crystal & space group & case & theory & result \\
\hline
BaInCrF6 & P3m1, No. 156 & neutral indium-on-barium antisite (In(Ba)), 54-atom host supercell & PBEsol+DMFT & maximum PM-phase persistent d-shell moment 2.934 Bohr magnetons; highest instantaneous on-site magnetic moment of the d electrons 3.020 Bohr magnetons \\
Co4Ge6SnSi & Cm, No. 8 & - & PET-OMat-S (machine-learned potential) & E_form -0.13 eV/atom \\
RbKAuP & Amm2 & neutral K-on-Au antisite, 32-atom cell & PBE0 & computed largest spacing between adjacent energy levels near the Fermi level 1.978 eV; computed E_gap (HOMO-LUMO) 1.978 eV \\
Sc3HfSn2C2 (11-20) surface & P3m1, No. 156 & slab thickness = 6.7 Å & DFT (PBEsol) & work function φ 3.00 eV \\
InAl2P2Sb & Imm2 & (010) surface, 12.4 Å film & DFT (PBEsol) & E_vac − E_VBM 4.52 eV \\
Ti2RuNi2Al5 & P4/mmm & (110) surface, 6.2 Å film & r2SCAN meta-GGA & nearest-neighbor distance averaged over all atoms 2.539 angstrom; slab thickness between the outermost nuclei 4.291 angstrom; shortest interatomic distance 2.362 angstrom \\
CaAl2B2O7 & R32, No. 155 & cadmium at the aluminum position (Cd(Al)), 1 in every 8 substituted & vdW-DF-cx & total spin magnetic moment of the cell 1 Bohr magnetons; largest local spin magnetic moment μ_spin 0.454 Bohr magnetons \\
Co4NiIn5 & P4/mmm, No. 123 & - & MACE-MPA-0 (machine-learned potential) & stiffness matrix element C44 79.23 GPa; Poisson's ratio (Voigt–Reuss–Hill average) 0.310; polycrystalline longitudinal elastic wave velocity vl 4.558 km/s; S-wave velocity of the polycrystalline material 2.393 km/s; elastic-constant Debye temperature TD 320.7 K \\
V3Cr2Ru (101) surface & P4/mmm, No. 123 & slab thickness = 5.5 Å & HSEsol & work function φ 3.93 eV \\
Rb2NaAlH6 & Fm-3m, No. 225 & neutral hydrogen self-interstitial (H(i)), vs. pure elements, 40 atoms/cell & r2SCAN meta-GGA & E_f 1.96 eV \\
Rb2K2Cd2SnSi & Amm2, No. 38 & - & r2SCAN meta-GGA & density ρ 3.436 g/cm3; nearest-neighbor distance averaged over all atoms 3.151 angstrom; cell parameter a 6.515 angstrom; unit cell dimension b 10.97 angstrom; c-axis lattice parameter 8.396 angstrom; average distance between Sn and its 2 nearest neighbours 2.774 angstrom \\
Ta2Ti3C5 & Immm & (001) surface, 7.7 Å film & DFT (PBEsol) & work function φ 3.82 eV \\